DFT results

According to PET-MAD-S 1.6 (machine-learned potential), Zn6MoV [P4/mmm, tetragonal] (+2.4% isotropic strain within the (100) plane) has an E(ε) − E(0) of 9.534 meV atom⁻¹ and an average in-plane stress (tensile positive) of 4.570 GPa.
At the DFT-PBE level, Al5GaAs4Sb2 [P1] (+1% biaxial strain in the (100) plane) shows an E(ε) − E(0) of 1.946 meV atom⁻¹ and an average in-plane stress (tensile positive) of 1.230 GPa.
According to vdW-DF-cx, InGa3Te2Se2 [P3m1] (-0.8% biaxial strain in the (0001) plane) has an E(ε) − E(0) of 1.180 meV atom⁻¹ and an average in-plane stress (tensile positive) of -0.798 GPa.
According to MACE-MPA-0 (machine-learned potential), dolomite-type Mg0.5Cd0.5CO3 [R-3, rhombohedral] ([1-100]–[0001] shear strain: +3.6%) has an E(ε) − E(0) of 1.622 meV atom⁻¹ and a shear stress τ of 1.343 GPa.